{"compound": "Ca2Rh6GaSnGe2", "space_group": "P-6m2, no. 187", "method": "r²SCAN", "remark": "doubtful: the cell and its end members may not have kept one structure", "ΔE_mix vs. P-6m2 CaRh3GaGe and P-6m2 CaRh3SnGe [meV atom⁻¹]": 7.555}